Simulation summary

compound, symmetry, case, method, result
NbZrW, Imma, on the lattice of NbVW, DFT (r2SCAN), bulk resistivity at room temperature 30.1 micro-ohm cm
Cd2GeTe4, "I-4, tetragonal", -, DFT-PBEsol, bulk modulus 31 GPa